HSE06 gives a Cu substitutional on Ge (Cu_Ge) in ordered Ge₀.₂₅Si₀.₇₅ [P4̄m2] (atomically ordered alloy) (remark: less sure for a partly filled d or f shell; this method missed its lab check) an E(-/0) - E_VBM of 0.41 eV and an E_CBM - E(-/0) of 0.52 eV.